GeSi5 (P3m1) / M11 / calculated lowest direct band-gap energy E_dir 6.207 eV
ordered Zr0.5Ti0.5Se2 (P2/m), under biaxial strain of +3% in the (100) plane, other dimensions fixed / HSE06+D3(BJ) (remark: doubtful) / calculated lowest direct band-gap energy E_dir 0.457 eV
Fr2NbSeCl5 (I4mm), uniaxially strained by +3% along [001], zero transverse strain / HSE06 / calculated lowest direct band-gap energy E_dir 2.796 eV
ScInO2 (P63/mmc) / PBEsol / calculated lowest direct band-gap energy E_dir 0.743 eV